Computed values

AlIr [#221], vacancy-assisted Bi migration, occupying the Al lattice site, associated with a missing Al atom by optB86b-vdW on r2SCAN geometries (remark: the same calculation in r2SCAN missed its lab check; an upper bound) => diffusion activation energy at constant vacancy concentration 1.24 eV
bare Ta(110), N atom (in H3N2; bonded to 2 H and N, and to Ta of the surface) of the adsorbed product of the step N2H4 → NHNH2* + H* (N2H4 dissociates at a bond to H), coverage 0.81 per nm² by RPBE ΔSCF on r2SCAN+rVV10 geometries (remark: the product may have lower forms) => N 1s binding energy (referenced to the Fermi level, calibrated to one measured line) 400.46 eV
a single Co adatom at a close-packed step of Pt(100) by transition-state theory on PBEsol with r2SCAN+rVV10's prefactor (remark: the same calculation in r2SCAN+rVV10 missed its lab check on barriers; the prefactor is assumed, and may be tenfold off) => per-path rate constant for interlayer exchange down the step at 25 °C 0.029 s⁻¹, per-path rate constant for interlayer exchange down the step at 100 °C 21 s⁻¹, per-path rate constant for interlayer exchange down the step at 250 °C 38000 s⁻¹, per-path rate constant for interlayer exchange down the step at 400 °C 2.4e+06 s⁻¹
hydrogen-covered germanium (110) surface, neutral Se atom on Ge's site, lateral cell area of 1.36 nm² by rev-vdW-DF2//r2SCAN+rVV10 (remark: r2SCAN+rVV10 missed its lab check; includes a rearrangement of the surface) => ΔE_seg from layer 6 to layer 2, negative when the atom prefers layer 2 -0.51 eV